Computed values

At the r2SCAN+rVV10 level, SrZnSi [P63/mmc] shows a volume of 23.5 Å³ per atom.
At the DFT (r2SCAN) level, RbCuFeF6 [P1] shows a largest atomic moment of 3.95 μB, a magnetisation of 0.00 T and a lead of parallel spins over the best other order of -55 meV per magnetic atom.
According to DFT (r2SCAN), CuHgSbSe3 [Cmc21] has a density of 6.49 g/cm³, an energy above competing phases of 64 meV/atom and a cohesive energy of 2.60 eV/atom.
At the DFT-PBE level, GdPt8 [I4/mmm] shows a shear modulus of 68 GPa and a Young's modulus of 183 GPa.
When Tm2S3 (cubic) is measured, the band gap is 2.43 eV. According to hybrid DFT (HSE06), Tm2S3 [Pnma] (remark: 4f levels left out) has a calculated band gap of 1.40 eV.
At the DFT (r2SCAN) level, UPtAs [Cc] (remark: the crystal is unstable) shows an energy given off in reacting with ice of 2.18 eV per molecule.
At the DFT (r2SCAN) level, Cs3RbPb4 [Cc] shows a volume of 50.0 Å³ per atom.
According to DFT-PBE, Nb2Ir2BeGa2 [I-42d] has a formation energy of -0.46 eV per atom.
According to DFT (r2SCAN), CuFeTeSe [I212121] has a largest altermagnetic splitting of 0.40 eV, a mean altermagnetic splitting of 0.071 eV and a lead of the best altermagnetic order over the best other of 42.8 meV per magnetic atom.
According to DFT-PBE, Gd3Ni2 [P-4c2] has a formation energy of -0.21 eV per atom.
According to r2SCAN+rVV10, Gd2NI3 [C2/m] has a largest atomic moment of 6.90 μB and a magnetisation of 0.00 T.
According to DFT (r2SCAN), Pd3Se2S4 [C2/c] has a net magnetic moment of 0.00 μB per atom.
At the r2SCAN+D4 level, WTeSe [R3m] shows a formation energy of -0.32 eV per atom.
At the DFT (r2SCAN) level, FeZrO3F2 [C2/c] shows a density of 4.52 g/cm³, an energy above competing phases of 27 meV/atom and a cohesive energy of 5.77 eV/atom.
At the DFT (r2SCAN) level, FeSb [Cmcm] shows a volume of 18.5 Å³ per atom.
At the DFT (r2SCAN) level, ScTaRe2 [Fm-3m] shows a net magnetic moment of 0.00 μB per atom.